Calculated properties

r2SCAN meta-GGA run on RbO2Cl (space group Cmcm, #63), +5.4% shear strain between [001] and [100] finished: average nearest-neighbor distance ⟨dNN⟩ = 1.911 Å, minimum first-shell distance around Cl = 1.573 Å, longest Cl–neighbour distance in the first coordination sphere = 1.573 Å
r2SCAN+SOC run on CsNaTe (space group P4/nmm, #129) finished: calculated energy gap = 2.35 eV